Calculated properties

Q: What does r2SCAN with half a core hole give for an O atom (neighbours Ga at 1.85 Å (which has 5 O), In at 2.04 Å (6 O), In at 2.24 Å (6 O)) in amorphous InGaO_x (In/Ga = 1/5) (pristine, quenched model 2, 1 eV broadening, energies calibrated against the measured ZnO peak) (remark: not checked against measurements; a learned potential made the glass)?
A: The peak cross-section of the O K-edge absorption (1st of 3 peaks) is 1.06 Mb, the peak cross-section of the O K-edge absorption (2nd of 3 peaks) is 0.89 Mb and the peak cross-section of the O K-edge absorption (3rd of 3 peaks) is 1.00 Mb.

Task: estimate the r2SCAN with a full core hole result for an O atom (neighbours In at 2.12 Å (which has 5 O), In at 2.18 Å (6 O), In at 2.22 Å (5 O), In at 2.23 Å (6 O); 2.38 Å from the defect) at an O vacancy (charge +2; the missing O was bonded to 3 In and 1 Zn; nearest metals Zn at 1.9 Å, In at 2.1 Å, In at 2.4 Å, In at 2.9 Å and In at 3.3 Å) in amorphous In-Zn oxide (In:Zn = 2:1) (1 eV broadening, energy scale calibrated to ZnO's measured peak) (remark: not checked against measurements; a learned potential made the glass; includes a lasting rearrangement of the glass).
Answer: peak cross-section of the O K-edge absorption (1st of 3 peaks) 1.09 Mb, peak cross-section of the O K-edge absorption (2nd of 3 peaks) 0.64 Mb and peak cross-section of the O K-edge absorption (3rd of 3 peaks) 0.79 Mb